{"compound": "ordered Sn0.5Ge0.5", "space_group": "No. 166", "system": "uniaxial strain ε = +2.25% along [11-20]", "method": "DFT-PBE", "density of electronic states g(E) within roughly 0.2 eV on either side of the Fermi level [states/eV per atom]": 0.062, "E_strained − E_unstrained [meV per atom]": 3.108, "applied uniaxial stress (σ > 0 for tension) [GPa]": 1.540}